Computed values

We ran ωB97M-V/SMD//B3LYP-D4 on the second transition state in the aqueous cleavage of the Si-H bond of Si(SiH3)3-H (a cluster model of silicon) by water (helped by ethylenediamine) (3 further explicit waters, etchant at 1 mol/L, associative path; at this point: Si-H breaks and H transfer) and found that its WBI(Si–H_leaving) is 0.21, its intrinsic atomic orbital (IAO) charge on the Si center is 0.42 e and its IAO-derived partial atomic charge on the H being displaced is -0.29 e.